When CuO6V2 in P-1 is calculated with r2SCAN+U, with HSE06's ε∞, the highest Γ-point phonon frequency including LO–TO splitting is 1017 cm-1 and the zero-frequency birefringence is 1.29.